Compound; Space group; Functional; Result
Ca3Au4Ga4; No. 71; r2SCAN; "average QTAIM charge of Ca 1.44 e; average QTAIM charge of Au -1.07 e; average QTAIM charge of Ga -0.01 e"
CsH3F4; No. 167; r2SCAN; formation energy -2.08 eV per atom